Simulation summary

Al6N2P3As (Cm), neutral P-on-N antisite (site 2 of 2), 36-atom cell, from the pure elements by DFT (r2SCAN) -> defect formation energy 1.20 eV
Ba3YSb3 (C2/c), neutral Y vacancy, 28-atom cell, from the pure elements by PET-MAD-S 1.6 (machine-learned potential) -> defect formation energy 4.22 eV
LaZrTe3 (C2/m), neutral Zr vacancy, 30-atom cell, from the pure elements by DFT (PBEsol) -> defect formation energy 2.48 eV
Mo2IrRh (Pmm2), neutral rhodium-on-molybdenum antisite (site 1 of 2), supercell size: 32 atoms, reference: pure elements by DFT (r2SCAN) -> defect formation energy -0.17 eV
La2MnRh4Ge3 (P-4m2), neutral vacant rhodium site (site 3 of 3), supercell size: 30 atoms, reference: pure elements by hybrid DFT (HSE06) (remark: not the ground state; doubtful: it includes the strain energy of another functional's geometry) -> defect formation energy 1.70 eV
MgTi2Pd9 (P4/mmm), neutral Pd vacancy (site 1 of 4), 48-atom cell, from the pure elements by DFT (r2SCAN) -> defect formation energy 1.61 eV
Hf3Pt2NiAl3 (P31m), neutral Pt vacancy, 27-atom cell, from the pure elements by hybrid DFT (HSE06) (remark: doubtful: it includes the strain energy of another functional's geometry) -> defect formation energy 3.86 eV
ferric arsenate (C2), neutral arsenic-on-iron antisite, supercell size: 24 atoms, reference: pure elements by DFT (PBEsol) -> defect formation energy 0.86 eV
Zr2Pt3PdSi4 (P-4m2), neutral vacant silicon site (site 2 of 3), supercell size: 40 atoms, reference: pure elements by DFT (r2SCAN) -> defect formation energy 1.57 eV
Ga6AlP3As4 (Imm2), neutral Ga vacancy (site 6 of 6), 28-atom cell, from the pure elements by DFT (LDA) (remark: doubtful: it includes the strain energy of another functional's geometry) -> defect formation energy 3.97 eV
Pb2Cd6Se5Te3 (P1), neutral Se-on-Pb antisite (next to 4 Se and 1 Te), 32-atom cell, from the pure elements by PET-OMat-S (machine-learned potential) -> defect formation energy 1.43 eV
Ir2Cu3Al3 (P3m1), neutral vacant aluminum site (6-fold site), supercell size: 32 atoms, reference: pure elements by hybrid DFT (HSE06) (remark: doubtful: it includes the strain energy of another functional's geometry) -> defect formation energy 2.40 eV
Mn6Co5Ni (Immm), neutral vacant manganese site (next to 6 Co and 2 Ni), supercell size: 24 atoms, reference: pure elements by hybrid DFT (HSE06) (remark: doubtful: it includes the strain energy of another functional's geometry) -> defect formation energy -0.61 eV
Sc3Hf4Zr4 (P-1), neutral vacant scandium site (next to 5 Hf, 2 Sc and 5 Zr), supercell size: 44 atoms, reference: pure elements by DFT (PBEsol) -> defect formation energy 2.07 eV
SnGe11 (C222), neutral Ge interstitial, 24-atom cell, Sn-rich by PET-OMAD-S (machine-learned potential) -> defect formation energy 2.61 eV
GaB4P4Sb (I-4), neutral Sb-on-P antisite, 30-atom cell, from the pure elements by N12 (remark: doubtful: it includes the strain energy of another functional's geometry) -> defect formation energy 1.71 eV
Fe4PtNi3 (P4/mmm), neutral vacant nickel site (site 2 of 3), supercell size: 32 atoms, reference: pure elements by BEEF-vdW (remark: doubtful: it includes the strain energy of another functional's geometry) -> defect formation energy 1.66 eV
SrGa4O7 (Pmn2_1), neutral vacant gallium site (site 1 of 2), supercell size: 48 atoms, reference: pure elements by DFT (PBEsol) -> defect formation energy 8.15 eV
Sr3Ni4Sb4 (I-42m), neutral Sb-on-Ni antisite, 33-atom cell, from the pure elements by MACE-MPA-0 (machine-learned potential) -> defect formation energy 1.15 eV
PdNiGe (P4/nmm), neutral Ge-on-Ni antisite, 24-atom cell, from the pure elements by hybrid DFT (HSE06) (remark: doubtful: it includes the strain energy of another functional's geometry) -> defect formation energy 3.19 eV
TiMoSe3Te (P3m1), neutral Te-on-Se antisite (site 3 of 3), 24-atom cell, from the pure elements by DFT (LDA) (remark: doubtful: it includes the strain energy of another functional's geometry) -> defect formation energy 0.55 eV
MnBi2GeS6 (R3), neutral vacant bismuth site (site 1 of 2), supercell size: 30 atoms, reference: pure elements by DFT (r2SCAN) (remark: not the ground state; doubtful: the cells may differ in a second way, such as a distortion that only some of them made, so their differences needn't come from the stated change) -> defect formation energy 1.74 eV
Ga2AlP3 (Cm), neutral aluminum interstitial, supercell size: 36 atoms, reference: pure elements by SevenNet-l3i5 (machine-learned potential) -> defect formation energy 1.91 eV
Ca3Y3AgS8 (R-3m), neutral vacant yttrium site, supercell size: 30 atoms, reference: pure elements by PET-OMat-S (machine-learned potential) -> defect formation energy 5.51 eV
Ba2SrB2O6 (C2/m), neutral interstitial copper atom, supercell size: 33 atoms, reference: pure elements by hybrid DFT (HSE06) (remark: doubtful: it includes the strain energy of another functional's geometry) -> defect formation energy 4.69 eV
LuPO4 (I41/a), neutral Lu vacancy, 24-atom cell, from the pure elements by DFT (r2SCAN) -> defect formation energy 15.50 eV
K3H2F (I4/mmm), neutral vacant hydrogen site, supercell size: 30 atoms, reference: pure elements by DFT (PBEsol) -> defect formation energy 1.11 eV
Hf2Zr2C3O (R-3m), neutral vacant carbon site (next to 6 Hf), supercell size: 32 atoms, reference: pure elements by BEEF-vdW (remark: doubtful: it includes the strain energy of another functional's geometry) -> defect formation energy 1.48 eV
BeCdHgTe3 (Cm), neutral Hg vacancy, 36-atom cell, from the pure elements by hybrid DFT (HSE06) (remark: doubtful: it includes the strain energy of another functional's geometry) -> defect formation energy 2.51 eV
Sr2Sb2O7 (Imma), neutral O vacancy (site 1 of 3), 44-atom cell, from the pure elements by hybrid DFT (HSE06) -> defect formation energy 4.22 eV
Zr2MoCu (Fm-3m), neutral vacant zirconium site, supercell size: 32 atoms, reference: pure elements by DFT (r2SCAN) (remark: doubtful) -> defect formation energy 3.53 eV
Cd7HgS7Se (R3m), neutral sulfur interstitial, supercell size: 48 atoms, reference: pure elements by r2SCAN+D3(BJ)-ATM (remark: doubtful: it includes the strain energy of another functional's geometry) -> defect formation energy 1.17 eV